{"formula": "Sr₂W₃O₈", "sg": "C2/m, no. 12", "case": "-1.2% biaxial strain in the (010) plane", "xc": "DFT (r2SCAN)", "longest W bond length in the first coordination shell [angstrom]": 2.132, "lattice strain perpendicular to the (010) planes [%]": 0.874}
{"formula": "CsNa2SbSe4", "sg": "I-42m", "xc": "DFT (r2SCAN)", "average volume per atom [Å³ per atom]": 33.9}
{"formula": "ZrICl", "sg": "P1, no. 1", "case": "P1 order", "xc": "PET-MAD-S 1.6+D3(BJ) (machine-learned potential)", "average volume per atom [Å³ per atom]": 28.1}
{"formula": "GeSiO4", "sg": "P-421m", "case": "+1.6% biaxial strain in the (001) plane, other dimensions held", "xc": "DFT-PBEsol", "calculated lowest direct bandgap [eV]": 2.504}